aqueous [La(C5H7O2)(OH)(H2O)4]⁺, distorted pentagonal bipyramidal, singlet, ligand bound by 2 carbonyl O; ligand, in any protonation state: acetylacetonate; ωB97M-V/SMD//B3LYP-D4 with no outer waters; highest occupied molecular orbital (HOMO) energy: -8.647 eV; E_LUMO (possibly a diffuse state): 0.358 eV; continuum solvation free energy ΔG_solv: -402.4 kJ mol⁻¹; dipole moment in the center-of-mass frame: 15.53 D
aqueous [Ta(C2H2O3)(OH)4]⁻, distorted octahedral, singlet, ligand bound by 1 alcohol O and 1 carboxyl O; ligand, in any protonation state: glycolate; ωB97M-V/SMD//B3LYP-D4 with no outer waters; highest occupied molecular orbital (HOMO) energy: -9.874 eV; E_LUMO (possibly a diffuse state): 0.845 eV; continuum solvation free energy ΔG_solv: -288.2 kJ mol⁻¹; dipole moment in the center-of-mass frame: 7.41 D
aqueous-phase [Y(C2H6O7P2)(H2O)7]+, capped square antiprismatic, singlet, ligand bound by 2 phosphoryl O, protonated at alcohol O and phosphoryl O ×2; ligand, in any protonation state: 1-hydroxyethane-1,1-diphosphonate; ωB97M-V/SMD//B3LYP-D4 with no outer waters; highest occupied molecular orbital (HOMO) energy: -9.929 eV; E_LUMO (possibly a diffuse state): 0.435 eV; continuum solvation free energy ΔG_solv: -481.2 kJ mol⁻¹; dipole moment in the center-of-mass frame: 27.22 D
[V(NH3)(H2O)5]²⁺ in aqueous solution, octahedral coordination, spin quartet; ωB97M-V/SMD//B3LYP-D4 with no outer waters; highest occupied molecular orbital (HOMO) energy: -7.750 eV; E_LUMO (possibly a diffuse state): 0.347 eV; continuum solvation free energy ΔG_solv: -867.0 kJ mol⁻¹; dipole moment in the center-of-mass frame: 2.64 D